Computed values

Calculations on gaseous TiC17H35NO5, the monomer of Ti2(C8H14NO2)2(OiPr)6 (C8H14NO2 has SMILES COCCN=C(C)C=C(C)[O-]) (from the crystal with space group P-1, 1 formula unit per primitive cell, hypothetical packing copied from the Zr analogue) with rev-vdW-DF2 yield a permanent dipole moment of 0.81 D and a lowest harmonic frequency of 11 cm⁻¹.